Calculated properties

We ran r2SCAN on brittle cleavage on a (111) plane containing an interstitial hydrogen layer in Cu (space group Fm-3m) (H areal density 4.52 nm⁻², i.e. 1 per 4 in-plane primitive cells, uncharged cell, interlayer spacing 2.06 Å at the cut) and found that its E_seg per H atom (bulk → relaxed cleavage surface, negative values weaken cohesion) is -0.79 eV and its relative shift of the relaxed separation work from the pure-crystal value is -18.3 %.
When brittle cleavage on a (110) plane containing an interstitial hydrogen layer in InP (space group F-43m) (In and P outermost on both fracture surfaces, cleaved across a 2.09 Å interplanar gap, 4.05 H atoms/nm² in the plane (1 per primitive planar cell), neutral supercell) is calculated with HSE06 on r²SCAN geometries (remark: not checked against measurements), the E_seg per H atom (bulk → relaxed cleavage surface, negative values weaken cohesion) is -1.36 eV, the relative shift of the relaxed separation work from the pure-crystal value is -64.8 % and the relaxed cleavage energy (sum over both faces) is 0.479 J/m2.
We ran PBEsol on rescaled r²SCAN geometries on brittle cleavage on a (111) plane containing an interstitial hydrogen layer in Ge (space group Fd-3m) (Γ_H = 14.31 nm⁻² (2 per primitive 2D cell), cell charge q = 0, cleaved between atomic planes spaced by 2.46 Å) (remark: not checked against measurements; the guests by themselves already part the crystal) and found that its E_seg per H atom (bulk → relaxed cleavage surface, negative values weaken cohesion) is -1.04 eV, its relative shift of the relaxed separation work from the pure-crystal value is -98.8 % and its relaxed cleavage energy (sum over both faces) is 0.029 J/m2.
We ran HSE06 on r²SCAN geometries on brittle cleavage on a (110) plane containing an interstitial hydrogen layer in GaAs (space group F-43m) (Ga and As outermost on both fracture surfaces, cleaved across a 2.00 Å interplanar gap, 8.8 H atoms/nm² in the plane (2 per primitive planar cell), neutral supercell) (remark: not checked against measurements; the guests' form in the crystal is probably only metastable) and found that its E_seg per H atom (bulk → relaxed cleavage surface, negative values weaken cohesion) is -0.67 eV, its relative shift of the relaxed separation work from the pure-crystal value is -70.3 % and its relaxed cleavage energy (sum over both faces) is 0.397 J/m2.
When cleavage through a sheet of interstitial H in the (111) plane of Al (space group Fm-3m) (29.04 H per nm² or 2 per primitive cell of the plane, neutral cell, cut between atomic planes 2.30 Å apart) is calculated with r2SCAN (remark: the guests by themselves already part the crystal), the E_seg per H atom (bulk → relaxed cleavage surface, negative values weaken cohesion) is -0.51 eV and the relative shift of the relaxed separation work from the pure-crystal value is -125.6 %.
We ran r²SCAN+rVV10 on r²SCAN geometries on brittle cleavage on a (111) plane containing an interstitial hydrogen layer in C (space group Fd-3m) (Γ_H = 18.24 nm⁻² (1 per primitive 2D cell), cell charge q = 0, cleaved between atomic planes spaced by 1.54 Å) (remark: not checked against measurements; the guests by themselves already part the crystal) and found that its E_seg per H atom (bulk → relaxed cleavage surface, negative values weaken cohesion) is -3.46 eV, its relative shift of the relaxed separation work from the pure-crystal value is -95.4 % and its relaxed cleavage energy (sum over both faces) is 0.493 J/m2.
We ran r2SCAN on brittle cleavage on a (111) plane containing an interstitial hydrogen layer in Si (space group Fd-3m) (H areal density 1.95 nm⁻², i.e. 1 per 4 in-plane primitive cells, uncharged cell, interlayer spacing 2.36 Å at the cut) (remark: not checked against measurements; may be of another magnetic state; may depend on the slab's thickness; less certain, as the guest may lift the face's reconstruction) and found that its E_seg per H atom (bulk → relaxed cleavage surface, negative values weaken cohesion) is -2.45 eV, its relative shift of the relaxed separation work from the pure-crystal value is -25.2 % and its relaxed cleavage energy (sum over both faces) is 2.26 J/m2.
We ran r²SCAN+rVV10 on r²SCAN geometries on brittle cleavage on a (0001) plane containing an interstitial hydrogen layer in Ru (space group P6_3/mmc) (Γ_H = 31.58 nm⁻² (2 per primitive 2D cell), cell charge q = 0, cleaved between atomic planes spaced by 2.13 Å) and found that its E_seg per H atom (bulk → relaxed cleavage surface, negative values weaken cohesion) is -0.97 eV and its relative shift of the relaxed separation work from the pure-crystal value is -76.1 %.